{"compound": "ordered MoGe₀.₅Si₁.₅", "space_group": "P4mm, tetragonal", "system": "(110) surface plane, film thickness 4.6 Å", "method": "mBEEF", "average DOS within approximately ±0.2 eV of the Fermi level [states/eV per atom]": 0.620}
{"compound": "PtNi₂ intermetallic", "space_group": "C2/m, monoclinic", "method": "N12", "average DOS within approximately ±0.2 eV of the Fermi level [states/eV per atom]": 1.593, "spin polarization P close to the Fermi level [%]": -61.06, "largest local magnetic moment (spin contribution) [Bohr magnetons]": 0.636}